{"compound": "Ga2 Ir1 Pd1 Sr1", "space_group": "I-4m2", "method": "PET-OMAD-S (machine-learned potential)", "elastic constant C44 [GPa]": 44.87, "Poisson's ratio (Hill average)": 0.302, "longitudinal speed of sound in a polycrystal [km/s]": 3.849, "transverse speed of sound in a polycrystal [km/s]": 2.050, "elastic Debye temperature [K]": 255.5}
{"compound": "In1 Pt2 Sc1", "space_group": "P4/mmm", "method": "PET-OMAD-S (machine-learned potential)", "elastic constant C44 [GPa]": 51.84, "Poisson's ratio (Hill average)": 0.362}
{"compound": "Au1 Ca1 Cu1 Ge2", "space_group": "I-4m2", "method": "GGA-PBEsol", "remark": "doubtful: two programs disagree under PBEsol", "elastic constant C44 [GPa]": 13.94}
{"compound": "Ba3Lu4O9", "space_group": "R32", "method": "SevenNet-l3i5 (machine-learned potential)", "elastic constant C44 [GPa]": 43.11, "Poisson's ratio (Hill average)": 0.277, "longitudinal speed of sound in a polycrystal [km/s]": 4.785, "transverse speed of sound in a polycrystal [km/s]": 2.657, "elastic Debye temperature [K]": 346.8}
{"compound": "Cu3VSSe3", "space_group": "R3m", "method": "PET-OMAD-S+D3(BJ) (machine-learned potential)", "elastic constant C44 [GPa]": 27.80, "Poisson's ratio (Hill average)": 0.282, "longitudinal speed of sound in a polycrystal [km/s]": 3.792, "transverse speed of sound in a polycrystal [km/s]": 2.091, "elastic Debye temperature [K]": 259.5}
{"compound": "Ag2 Ca1 Cl6 Sn1", "space_group": "R3", "method": "PET-MAD-S 1.6 (machine-learned potential)", "elastic constant C44 [GPa]": 8.81, "Poisson's ratio (Hill average)": 0.407, "longitudinal speed of sound in a polycrystal [km/s]": 3.425, "transverse speed of sound in a polycrystal [km/s]": 1.359, "elastic Debye temperature [K]": 153.4}
{"compound": "Cd1 Li1 O2 Rb1", "space_group": "P3m1", "method": "MACE-MPA-0 (machine-learned potential)", "elastic constant C44 [GPa]": 23.07, "Poisson's ratio (Hill average)": 0.283, "longitudinal speed of sound in a polycrystal [km/s]": 4.139, "transverse speed of sound in a polycrystal [km/s]": 2.276, "elastic Debye temperature [K]": 298.0}
{"compound": "Rb2CdCl2Br2", "space_group": "I4/mmm", "method": "PET-OMat-S+D3(BJ) (machine-learned potential)", "elastic constant C44 [GPa]": 3.24, "Poisson's ratio (Hill average)": 0.342, "longitudinal speed of sound in a polycrystal [km/s]": 2.837, "transverse speed of sound in a polycrystal [km/s]": 1.389, "elastic Debye temperature [K]": 144.4}
{"compound": "Ga1 P1 Te2", "space_group": "R-3m", "method": "PET-OMat-S (machine-learned potential)", "elastic constant C44 [GPa]": 41.77, "Poisson's ratio (Hill average)": 0.306, "longitudinal speed of sound in a polycrystal [km/s]": 3.945, "transverse speed of sound in a polycrystal [km/s]": 2.084, "elastic Debye temperature [K]": 238.1}
{"compound": "Ti4PtPd", "space_group": "P4/mmm", "method": "PET-OMat-S (machine-learned potential)", "elastic constant C44 [GPa]": 79.53, "Poisson's ratio (Hill average)": 0.321, "longitudinal speed of sound in a polycrystal [km/s]": 5.074, "transverse speed of sound in a polycrystal [km/s]": 2.607, "elastic Debye temperature [K]": 344.2}
{"compound": "Mg2WRh3", "space_group": "P4/mmm", "method": "MACE-MPA-0 (machine-learned potential)", "elastic constant C44 [GPa]": 91.39, "Poisson's ratio (Hill average)": 0.271, "longitudinal speed of sound in a polycrystal [km/s]": 4.965, "transverse speed of sound in a polycrystal [km/s]": 2.782, "elastic Debye temperature [K]": 371.7}
{"compound": "Bi1 Cu2 Sn4", "space_group": "R-3m", "method": "SevenNet-0 (machine-learned potential)", "elastic constant C44 [GPa]": 14.73, "Poisson's ratio (Hill average)": 0.406, "longitudinal speed of sound in a polycrystal [km/s]": 2.890, "transverse speed of sound in a polycrystal [km/s]": 1.150, "elastic Debye temperature [K]": 132.6}